DFT results

the reaction ZnF* → Zn* + F* on Mo(110); harmonic transition-state theory on rev-vdW-DF2 (remark: this method missed its lab check on barriers; the saddle is mainly another motion than the bond's breaking); 200 °C forward rate constant, log10(k/s⁻¹): 12.0; 300 °C forward rate constant, log10(k/s⁻¹): 12.1; 400 °C forward rate constant, log10(k/s⁻¹): 12.2; log10 of the site-normalized backward rate constant in s⁻¹ at unit coverages, 300 °C: 9.5
the reaction HCN* → CH* + N* on Co/Si-terminated CoSi(100); harmonic transition-state theory on optB88-vdW//rev-vdW-DF2 (remark: the same calculation in rev-vdW-DF2 missed its lab check on barriers); 200 °C forward rate constant, log10(k/s⁻¹): -1.3; 300 °C forward rate constant, log10(k/s⁻¹): 1.1; 400 °C forward rate constant, log10(k/s⁻¹): 2.8; log10 of the site-normalized backward rate constant in s⁻¹ at unit coverages, 300 °C: 2.0; log10 of the reactive sticking coefficient at 300 °C: -5.2
reaction of adsorbed N₂H₄ with adsorbed Br to form adsorbed NH₂NH and HBr on the N-terminated (101̄1) surface of ε-TaN; harmonic transition-state theory on RPBE//rev-vdW-DF2; log10 k_fwd (s⁻¹ per site, unit coverages) at 200 °C: -4.2; log10 k_fwd (s⁻¹ per site, unit coverages) at 300 °C: -1.1; log10 k_fwd (s⁻¹ per site, unit coverages) at 400 °C: 1.1; log10 of the site-normalized backward rate constant in s⁻¹ at unit coverages, 300 °C: 9.2
the reaction Ir(CH2CHCH2)* + O* → Ir* + CH2CH(CH2)O* on Ir(211); harmonic transition-state theory on r2SCAN+rVV10//rev-vdW-DF2 (remark: the same calculation in rev-vdW-DF2 missed its lab check on barriers; the saddle is only one stage's, and another may be higher; DFT didn't follow the whole path); log10 k_fwd (s⁻¹ per site, unit coverages) at 200 °C: -14.8; log10 k_fwd (s⁻¹ per site, unit coverages) at 300 °C: -10.0; log10 k_fwd (s⁻¹ per site, unit coverages) at 400 °C: -6.6; log10 of the site-normalized backward rate constant in s⁻¹ at unit coverages, 300 °C: 3.2
the reaction HBr* → Br* + H* on Al-terminated Al3Ti(110); harmonic transition-state theory on rev-vdW-DF2 (remark: this method missed its lab check on barriers); 200 °C forward rate constant, log10(k/s⁻¹): 12.2; 300 °C forward rate constant, log10(k/s⁻¹): 12.2; 400 °C forward rate constant, log10(k/s⁻¹): 12.2; log10 of the site-normalized backward rate constant in s⁻¹ at unit coverages, 300 °C: 1.0; log10 of the reactive sticking coefficient at 300 °C: -0.2
the reaction COH* → OH* + C* on Al/Co-terminated CoAl(110); harmonic transition-state theory on optB88-vdW//rev-vdW-DF2 (remark: the same calculation in rev-vdW-DF2 missed its lab check on barriers); 200 °C forward rate constant, log10(k/s⁻¹): 3.7; 300 °C forward rate constant, log10(k/s⁻¹): 5.3; 400 °C forward rate constant, log10(k/s⁻¹): 6.4; log10 of the site-normalized backward rate constant in s⁻¹ at unit coverages, 300 °C: 3.0
surface step CH₂* + O* → CH* + OH* on the (101̄5) face of ruthenium; harmonic transition-state theory on RPBE//rev-vdW-DF2; log10 k_fwd (s⁻¹ per site, unit coverages) at 200 °C: -1.2; log10 k_fwd (s⁻¹ per site, unit coverages) at 300 °C: 1.4; log10 k_fwd (s⁻¹ per site, unit coverages) at 400 °C: 3.1; log10 of the site-normalized backward rate constant in s⁻¹ at unit coverages, 300 °C: -0.1
dissociation of SiClI₂* into SiClI* and I* on Si-terminated hexagonal MoSi₂(101̄1); harmonic transition-state theory on optB88-vdW//rev-vdW-DF2 (remark: the same calculation in rev-vdW-DF2 missed its lab check on barriers; the surface itself rearranges); 200 °C forward rate constant, log10(k/s⁻¹): 11.8; 300 °C forward rate constant, log10(k/s⁻¹): 12.0; 400 °C forward rate constant, log10(k/s⁻¹): 12.1; log10 of the site-normalized backward rate constant in s⁻¹ at unit coverages, 300 °C: 4.3
reaction Rh(acac)(cod)* → Rh(acac)* + cod* on Rh(111), acac: acetylacetonate, cod: 1,5-cyclooctadiene; harmonic transition-state theory on optB88-vdW//rev-vdW-DF2 (remark: the same calculation in rev-vdW-DF2 missed its lab check on barriers; the path may rise further; only an estimate, as no saddle converged); 200 °C forward rate constant, log10(k/s⁻¹): -2.9; 300 °C forward rate constant, log10(k/s⁻¹): 0.1; 400 °C forward rate constant, log10(k/s⁻¹): 2.2; log10 of the site-normalized backward rate constant in s⁻¹ at unit coverages, 300 °C: 5.1; log10 of the reactive sticking coefficient at 300 °C: 0.0
Mo(NH₂)(OH)* decomposition to Mo(NH)(OH)* + H* over Mo/N-terminated β-Mo₂N(001); harmonic transition-state theory on rev-vdW-DF2 (remark: this method missed its lab check on barriers; the program warned about an electronic state); 200 °C forward rate constant, log10(k/s⁻¹): 3.4; 300 °C forward rate constant, log10(k/s⁻¹): 5.2; 400 °C forward rate constant, log10(k/s⁻¹): 6.4; log10 of the site-normalized backward rate constant in s⁻¹ at unit coverages, 300 °C: 1.4
bond scission of adsorbed CHCHCH₂O that gives CCHCH₂O* and H* on cobalt (0001); harmonic transition-state theory on optB88-vdW//rev-vdW-DF2 (remark: the same calculation in rev-vdW-DF2 missed its lab check on barriers); 200 °C forward rate constant, log10(k/s⁻¹): 10.9; 300 °C forward rate constant, log10(k/s⁻¹): 11.4; 400 °C forward rate constant, log10(k/s⁻¹): 11.7; log10 of the site-normalized backward rate constant in s⁻¹ at unit coverages, 300 °C: 8.4
reaction Al(acac)(CH3)* → Al(acac)* + CH3* on Al/Sc-terminated Al3Sc(111), acac: acetylacetonate; harmonic transition-state theory on RPBE//rev-vdW-DF2; 200 °C forward rate constant, log10(k/s⁻¹): 6.5; 300 °C forward rate constant, log10(k/s⁻¹): 7.7; 400 °C forward rate constant, log10(k/s⁻¹): 8.6; log10 of the site-normalized backward rate constant in s⁻¹ at unit coverages, 300 °C: 6.8